Calculated properties

Formula; Space group; Theory; Result; measured
CsBaNbO4; P21/m, #11; r2SCAN+rVV10; "mean atoms-in-molecules (AIM) charge on Cs 0.87 e; mean atoms-in-molecules (AIM) charge on Ba 1.59 e; mean atoms-in-molecules (AIM) charge on Nb 2.58 e; mean atoms-in-molecules (AIM) charge on O -1.26 e"; -
CuIBr3; P-1, #2; HSE06; computed lowest direct bandgap 1.35 eV; -
BaLa4Mn5O15; C2/m, #12; r2SCAN+U; D_calc 6.71 g/cc; -
ZrAl4C4; P-3m1, #164; r²SCAN; "real dielectric function ε_1(633 nm) 6.0; imaginary part of the dielectric constant at a wavelength of 633 nm 9.7"; -
Ca2Co(BO3)2; C2/m; r2SCAN+U; formation enthalpy -2.78 eV per atom; -
Sc4FePt; C2/c, #15; r²SCAN; "Sc 3d contribution to N(E_F) in states per eV per Sc atom 0.63; Fe 3d contribution to N(E_F) in states per eV per Fe atom 0.67; Pt 5d contribution to N(E_F) in states per eV per Pt atom 0.12"; -
L11 PdPt; -; r²SCAN; "palladium 4d occupation number per atom 9.2; barycentre of the filled part of the Pd 4d band referenced to the Fermi energy -2.62 eV; platinum 5d occupation number per atom 8.9; barycentre of the filled part of the Pt 5d band referenced to the Fermi energy -3.27 eV"; -
InBr; I41/amd, #141; r2SCAN+rVV10; "E_above_hull 0.0 meV/atom; E_coh 2.80 eV per atom; D_calc 5.18 g/cc"; InBr (orthorhombic, Cmcm): density = 4.96 g/cm³ (298 K)
MgIn2Te4; I-42m, #121; r2SCAN+rVV10; VB1–VB2 splitting 0.00 eV; -
NiPt3Ge; Pnma, #62; r²SCAN; magnetic moment 0.00 μ_B/atom; -
FeRh4Al5; P4/mmm, #123; r²SCAN; "iron 3d occupation number per atom 7.2; barycentre of the filled part of the Fe 3d band referenced to the Fermi energy -1.25 eV; rhodium 4d occupation number per atom 8.5; barycentre of the filled part of the Rh 4d band referenced to the Fermi energy -3.38 eV; aluminum 3p occupation number per atom 2.1; barycentre of the filled part of the Al 3p band referenced to the Fermi energy -4.46 eV"; -
Ca3BiN; P63/mmc; r2SCAN shifted to the HSE06 gap with spin–orbit coupling; "computed excess of the optical onset over the energy gap 0.18 eV; E_onset (direct absorption, α = 10/μm) 1.73 eV; absorption coefficient at 589 nm from direct transitions 16 per μm; ideal solar cell efficiency η (thickness L = 0.5 μm, direct absorption) 21.6 %"; -